Computed values

formula & space group & theory & mean hole effective mass m_h* [m0] \\
\hline
LaY3S6 & #11 & r²SCAN+rVV10, without spin-orbit coupling, averaged at 300 K, over all directions & 0.701 \\
SnGe2O6 & #136 & r²SCAN+rVV10, averaged at 300 K & 1.48 \\
Lu2Te3 & #70 & r²SCAN, averaged at 300 K, over all directions & 0.47 \\
BaTe3 & #113 & r²SCAN, without spin-orbit coupling, averaged at 300 K, over all directions & 1.24 \\
BaIn4Te7 & Pmn21 & r²SCAN+rVV10, without spin-orbit coupling, averaged at 300 K, over all directions & 0.76 \\
Ti3O3N2 & #63 & r²SCAN, averaged at 300 K, over all directions & 0.96 \\
CaSc2O4 & #62 & r²SCAN+rVV10, averaged at 300 K & 2.20 \\
Li2ZnSiSe4 & I-42m & r²SCAN+rVV10, averaged at 300 K & 1.18 \\
MgAl2Se4 & R-3m & r²SCAN+rVV10, averaged at 300 K & 2.18 \\
K2SnTe2 & #36 & r²SCAN+rVV10, averaged at 300 K & 1.37 \\
irarsite (IrAsS) & #198 & r²SCAN, without spin-orbit coupling, averaged at 300 K, over all directions & 0.628 \\
Mg5(AsO4)3F & #176 & r²SCAN, averaged at 300 K, over all directions & 5.06 \\
MgMoN2 & #194 & r²SCAN, without spin-orbit coupling, averaged at 300 K, over all directions & 0.45 \\
AgZnInSe3 & C2221 & r²SCAN+rVV10, without spin-orbit coupling, averaged at 300 K, over all directions & 0.68 \\
Zr3GeO8 & #121 & r²SCAN, without spin-orbit coupling, averaged at 300 K, over all directions & 2.64 \\
Cs2NaAsBr6 & Fm-3m & r²SCAN+rVV10, averaged at 300 K & 2.21 \\